DFT results

With detailed balance with unit sticking on RPBE//rev-vdW-DF2, we obtain for AlH3 adsorbed on Al/Rh-terminated RhAl(110) (remark: the same calculation in rev-vdW-DF2 missed its lab check on binding energies) a log10 of the desorption rate constant in s⁻¹ (200 °C) of -12.9, a log10 of the desorption rate constant in s⁻¹ (300 °C) of -8.0 and a log10 of the desorption rate constant in s⁻¹ (400 °C) of -4.6.
With r2SCAN, we obtain for the C_{Ta} defect in anosovite-type Ta3N5 (8f Wyckoff site, 6 N neighbours, mean distance 2.09 Å) a Bader charge of the C atom (defect charge +3) of 1.23 e and a Bader charge of the C atom (defect charge -1) of 1.39 e.
With optB88-vdW//r2SCAN+rVV10, we obtain for the reaction O-H* + Mo(PhEt)2 → O-Mo(PhEt)(PhEt·H)* (Mo(PhEt)2 = bis(ethylbenzene)molybdenum) at a full inhibitor layer of bis(dimethylamino)dimethylsilane (bound by SiMe2(NMe2)2 + H* → SiC4H12N* + C2H7N; 2.1 per nm²) on a-SiO2 (4.1 OH/nm²) (supercell area of 1.45 nm²) (remark: not checked against measurements; one patch of a glass that a learned potential made; the slab has a lower form) a transition-state energy (relative to the separated reactants) of 1.25 eV, an activation barrier (from the adsorbed state) of 2.31 eV, a shift of the transition-state energy by the inhibitor (inhibited less uninhibited surface, each at its best site) of 1.75 eV and a reaction energy (from the separated reactants to the adsorbed products) of 0.33 eV.
Calculations on a Zn atom (bonded to 4 O; 2.59 Å from the defect) (the higher in coupling of 2 such) at interstitial H (charge -1; as a hydroxyl; nearest metals Zn at 2.6 Å, Zn at 2.6 Å, Ga at 2.6 Å, Ga at 2.6 Å and In at 2.9 Å) in a-In–Ga–Zn–O with cation ratio In:Ga:Zn = 1:1:2 with r2SCAN (remark: such values missed their lab check; a learned potential made the glass; metals trap two of the electrons, and in HSE06 such forms are almost never as stable as charge +1; includes a lasting rearrangement of the glass) yield a quadrupole coupling C_Q of ⁶⁷Zn of 21.9 MHz and a field-gradient asymmetry η of 0.15.
With PBEsol (partly with r2SCAN force constants) + T-matrix and Boltzmann transport, we obtain for the Rh_{In} defect in cubic In2O3 (In site with S6 symmetry, neutral charge state, defect concentration 1 × 10²⁰ cm⁻³) (remark: the same calculation in r2SCAN missed its lab check) a mean phonon-defect scattering rate from the mass change alone (0.5 THz) of 0.00018 ns⁻¹, a mean phonon-defect scattering rate from the mass change alone (1 THz) of 0.0030 ns⁻¹, a mean phonon-defect scattering rate from the mass change alone (1.5 THz) of 0.017 ns⁻¹, a mean phonon-defect scattering rate from the mass change alone (2 THz) of 0.066 ns⁻¹, a mean phonon-defect scattering rate from the mass change alone (3 THz) of 1.2 ns⁻¹ and a mean phonon-defect scattering rate from the mass change alone (4 THz) of 1.2 ns⁻¹.
With r2SCAN+rVV10//rev-vdW-DF2, we obtain for CCHCHCHCC* → CCHCHCHC* + C* on Ir(111) (remark: the same calculation in rev-vdW-DF2 missed its lab check) an activation barrier from the adsorbed reactant of 0.92 eV.
Calculations on Cu2ScAl (#225) (structure optimized with r2SCAN) with PBEsol + Boltzmann transport with a constant mean free path (remark: not checked against measurements) yield a transverse orbital magnetoresistance Δρ/ρ (averaged over three axes, with field times mean free path at 100 T nm) of 0.70 %, a transverse orbital magnetoresistance Δρ/ρ (averaged over three axes, with field times mean free path at 1000 T nm) of 38 %, a longitudinal orbital magnetoresistance Δρ/ρ (averaged over three axes, with field times mean free path at 100 T nm) of 0.22 % and a longitudinal orbital magnetoresistance Δρ/ρ (averaged over three axes, with field times mean free path at 1000 T nm) of 4.8 %.
Calculations on 1-hexyne adsorbed on a-HfO2 (6.7 OH/nm²) (supercell area of 1.19 nm²) with rev-vdW-DF2//r2SCAN+rVV10 (remark: not checked against measurements; one patch of a glass that a learned potential made) yield a molecular adsorption energy (negative if bound) of -0.86 eV.
Calculations on a Ga atom (neighbours O at 1.77, 1.80 and 1.88 Å; nearest metal Ga at 2.87 Å; 1.7 Å from the defect) at an O vacancy (charge +1; the missing O was bonded to 3 Ga; nearest metals Ga at 1.7 Å, Ga at 1.9 Å, Ga at 2.2 Å, Ga at 3.4 Å and Ga at 3.5 Å) in a-In–Ga–Zn–O with cation ratio In:Ga:Zn = 1:3:2 with r2SCAN (remark: a learned potential made the glass; this form is never the stable one in HSE06) yield a net s spin on the atom (in its PAW sphere) of 0.020 electrons, a net p spin on the atom (in its PAW sphere) of 0.047 electrons and a net d spin on the atom (in its PAW sphere) of 0.015 electrons.
With binary-encounter-Bethe (BEB) theory on Hartree-Fock orbitals with an ωB97M-V threshold, we obtain for gaseous SnH2(NMe2)2 (name: bis(dimethylamido)dihydridotin) (remark: not checked against measurements) a total electron-impact ionization cross section at 8 eV of 0.0174 Å², a total electron-impact ionization cross section at 10 eV of 0.502 Å², a total electron-impact ionization cross section at 12 eV of 1.17 Å², a total electron-impact ionization cross section at 15 eV of 2.94 Å², a total electron-impact ionization cross section at 20 eV of 7.26 Å² and a total electron-impact ionization cross section at 30 eV of 13.8 Å².
Calculations on W (#229) ((123)[-1-11] shear loading, all other σ_ij = 0) with r2SCAN yield a true shear stress (at 1.4% shear strain) of 2.41 GPa, a true shear stress (at 3.5% shear strain) of 5.84 GPa, a true shear stress (at 7% shear strain) of 11.0 GPa, a true shear stress (at 10.5% shear strain) of 15.2 GPa, a true shear stress (at 14% shear strain) of 18.0 GPa and a true shear stress (at 17.5% shear strain) of 18.9 GPa.
With rev-vdW-DF2, we obtain for Ag_Sn in free-standing monolayer 1T-SnS2 (remark: such values missed their lab check) a transition level above valence band (0/-1) of 1.11 eV, a transition level below conduction band (0/-1) of 0.37 eV, a transition level relative to the vacuum level (0/-1) of -5.83 eV, a transition level above valence band (-1/-2) of 2.29 eV, a transition level below conduction band (-1/-2) of -0.80 eV and a transition level relative to the vacuum level (-1/-2) of -4.66 eV.
With LDA, we obtain for wurtzite AlN alloyed with La at 8.33% of the cation sites ((0001) growth plane, +2% biaxial strain, disorder represented by a single quasi-random Al44La4N48 supercell) (remark: not checked against measurements) a longitudinal sound speed along c at open circuit of 9.24 km/s.
Calculations on CsCl-type TiRe (structure optimized with r2SCAN) with r2SCAN + Boltzmann transport with a constant mean free path (remark: this method missed its lab check) yield an ordinary weak-field Hall coefficient at 295 K (negative if electron-like) of 1.71 ×10⁻¹⁰ m³/C.
Calculations on gaseous Re(NH2) (name: amidorhenium) with ωB97M-V without VV10//ωB97X-D3(BJ) (remark: not checked against measurements) yield a mean static electronic polarizability of 10.7 Å³.
With B2GP-PLYP-D3(BJ)//ωB97X-D3(BJ), we obtain for the gas-phase dissociative electron attachment e⁻ + AsOCl2 → AsOCl⁻ + Cl (remark: not checked against measurements) a thermochemical threshold energy at 0 K of -0.64 eV.
Calculations on a free-standing ZrO2 slab (parent phase: polar orthorhombic Pca21, orientation: (011), cation layers: 8) (polar along c, added OH⁻/H⁺ ion pairs at 2 per 38 Å² cell, anion on the positive face and cation on the negative) with PBEsol on r2SCAN+rVV10 geometries (remark: not checked against measurements; sensitive to the arrangement of H) yield a vacuum level at the polarization's positive face minus that at its negative face of 0.51 eV.
With BEEF-vdW on rescaled rev-vdW-DF2 geometries, we obtain for Ru_Si in WSi2(112) (tetragonal phase, Si termination, depth 0.5 Å) (remark: the same calculation in rev-vdW-DF2 missed its lab check on pure metals) a substitution energy (Ru taken from solid Ru, Si returned to solid Si) of 0.41 eV and a segregation energy (from the like site 4.4 Å deep, negative if this site is favored) of -1.98 eV.
Calculations on aqueous [Ru(NO3)(OH)(H2O)4] (octahedral, singlet, ligand bound by 1 O; ligand, in any protonation state: nitrate) with B3LYP-D4/C-PCM with no outer waters yield a highest harmonic wavenumber of 3801 cm-1.
With one-shot HSE06 on r2SCAN+rVV10 orbitals and geometries, we obtain for a (100) slab in vacuum with 8 cation layers cleaved from bulk rock-salt ZnO (space group Fm-3m) (clean surface) (remark: this method missed its lab check; the k-mesh can miss a band edge) an ionisation energy (from the bulk band edge, mean of both faces) of 6.33 eV.
Calculations on the reaction N-H* + MoO2Cl2 → N-MoO2Cl* + HCl at a full inhibitor layer of butyltrihydroxysilane (bound by Si(nBu)(OH)3 + NH2* → SiC4H11O3* + NH3; 3.4 per nm²) on amorphous Si3N4 with 4.3×10¹⁴ cm⁻² NH2 and 4.3×10¹⁴ cm⁻² NH (supercell area of 1.16 nm²) with rev-vdW-DF2//r2SCAN+rVV10 (remark: not checked against measurements; an unconfirmed saddle; its edge-sharing tetrahedra may be unusually reactive; one patch of a glass that a learned potential made; the slab has a lower form) yield a transition-state energy (relative to the separated reactants) of 1.90 eV and an activation barrier (from the adsorbed state) of 2.22 eV.
Calculations on the aqueous oxidation of the Ge-H bond of GeH(GeH3)2-H (a cluster model of germanium) by H2O2 with NH3 (one-step oxidation by 1 molar preassociated etchant with 3 added explicit waters) with B3LYP-D4/C-PCM (remark: this method missed its lab check; B3LYP-D4 and ωB97M-V disagree, so the saddle may be misplaced; ωB97M-V's barriers for Ge and SiGe are far above those from measured etch rates) yield a Gibbs energy rise at 25 °C (between the two points that set ωB97M-V's barrier) of 120.8 kJ/mol.
With B2GP-PLYP-D3(BJ)//ωB97X-D3(BJ), we obtain for the gas-phase dissociative electron attachment e⁻ + SiMeI3 → SiMeI2 + I⁻ (remark: not checked against measurements) a thermochemical threshold energy at 0 K of 0.13 eV.
Calculations on the gas-phase dissociation Si(CF3)F⁻ → Si(CF3) + F⁻ with ωB97M-V//ωB97X-D3(BJ) (remark: not checked against measurements) yield a dissociation energy at 0 K of 4.27 eV.
With rev-vdW-DF2, we obtain for Ta(NH)F2* → Ta(NH)F* + F* on the N-terminated ε-TaN(10-11) surface (remark: this method puts whole depositions too far uphill) a reaction energy (each species adsorbed separately) of -0.19 eV.
With r2SCAN+rVV10, we obtain for the polar Pca2₁ phase of ZrO2 with 6.25 cat.% Al and compensating vacancies on 1.56% of O sites (in-plane lattice fixed to the polar phase's (001) plane at -1% biaxial strain, most stable orientation of this phase, one Zr30Al2O63 special quasirandom structure) a mean Bader charge of Al of 2.60 e, a mean Bader charge of Zr of 2.69 e and a mean Bader charge of O of -1.36 e.
Calculations on the reaction SiCl2(g) + H* → SiHCl2* (insertion in a surface bond) at a surface Si atom on H-passivated Si(001)-(2×1) with +3.0% biaxial in-plane strain (surface supercell of 2.51 nm²) with transition-state theory on RPBE//r2SCAN+rVV10 (remark: not checked against measurements) yield a log10 of the rate of crossing the barrier in s⁻¹ (from the gas at 1 Torr, per free site, 400 °C) of -4.3, a log10 of the rate of crossing the barrier in s⁻¹ (from the gas at 1 Torr, per free site, 600 °C) of -2.9, a log10 of the rate of crossing the barrier in s⁻¹ (from the gas at 1 Torr, per free site, 800 °C) of -2.0 and a log10 of the rate of crossing the barrier in s⁻¹ (from the gas at 1 Torr, per free site, 1000 °C) of -1.4.
With r2SCAN+rVV10, we obtain for a single Mo adatom on Ru(0001) with 0.25 ML W substituted into the top layer (remark: the added element's arrangement is assumed) a distance to the nearest Ru atom (at its lowest site) of 2.33 Å, a height above the clean surface's outermost atom (at its lowest site) of 1.76 Å, a Bader charge (at its lowest site) of 0.50 e and a magnitude of its Hirshfeld spin moment (at its lowest site) of 0.00 μB.
With r2SCAN ΔSCF on r2SCAN+rVV10 geometries, we obtain for an O atom (in C5H2F5O2; bonded to C, and to Ti of the surface; accepting an H bond from O) of reacted hexafluoroacetylacetone (enol) (split into C5H2F5O2 (on Ti) and F (on Ti)) on bare, unpassivated (100) TiN (at a coverage of 0.86/nm²) (remark: not checked against measurements; other products may be lower) a core-level O 1s binding-energy shift (relative to O bonded to C in gaseous Hhfac, after adding the adsorbate-free surface's work function) of -4.15 eV, an initial-state part of the O 1s shift (relative to O bonded to C in gaseous Hhfac, after adding the adsorbate-free surface's work function) of -2.00 eV and a final-state (screening) part of the O 1s shift (relative to O bonded to C in gaseous Hhfac, after adding the adsorbate-free surface's work function) of -2.15 eV.
With rev-vdW-DF2, we obtain for adsorbed CH3CH2CH2CH3 on Al/Sc-terminated Al3Sc(111) a zero-point energy change on adsorption of 0 eV, a net Bader charge on the adsorbate of -0.10 e, a work function change on adsorption (one adsorbate per 1.16 nm²) of -0.32 eV and a highest harmonic wavenumber of the adsorbate of 3012 cm-1.
With HSE06 on r2SCAN geometries, we obtain for Be_In substitutional defect at a 30° Shockley partial with P core in InP (#216) (Burgers vector 1/6⟨112⟩, line along ⟨110⟩, glide plane (111), core structure: glide set, with its core atoms paired along the line, one defect per 16.7 Å of line) (remark: the same calculation in r2SCAN missed its lab check in Si; includes the potential of a charged line, which depends on the cell) a binding energy to the dislocation (positive if they attract, Fermi level 0.55 eV above the valence band) of 0.30 eV and a binding energy to the dislocation (positive if they attract, Fermi level 1.29 eV above the valence band) of 0.30 eV.
With transition-state theory on r2SCAN+rVV10, we obtain for MoCl5 adsorbed on a full inhibitor layer of pyridine (bound by pyridine → C5H4N* + ½ H2; 4.6 per nm²) on clean (110) surface of molybdenum (1.54 nm² supercell, gas pressure 10 Pa) (remark: not checked against measurements; each molecule is taken to wait as the bound ion; the adsorbed precursor is ionized, so this holds only at about one per cell; with estimated vibrations) a log10 of the equilibrium fractional coverage by the intact molecule, ignoring reactions (400 °C) of 0.0.